W(110) surface with θ_O = 0.5 ML in threefold hollow sites and (2×1) order, recoil ejection of W from the surface, kick along the outward normal to W, 10 W-W and 2 W-O bonds to the surface, 1.14 Å below the highest atom, 1.13 nm² cell at 0 K, one trajectory at 14.23 eV recoil by r2SCAN molecular dynamics => elevation of W relative to its starting height at an elapsed time of 14.84 fs 0.56 angstrom, elevation of W relative to its starting height at an elapsed time of 27.92 fs 1.00 angstrom, elevation of W relative to its starting height at an elapsed time of 44.95 fs 1.54 angstrom, elevation of W relative to its starting height at an elapsed time of 62.92 fs 2.05 angstrom, elevation of W relative to its starting height at an elapsed time of 80.92 fs 2.51 angstrom, elevation of W relative to its starting height at an elapsed time of 104.92 fs 3.00 angstrom